## As2Ba4O (I4mm)
r²SCAN+rVV10 results
atomic volume: 32 Å^3/atom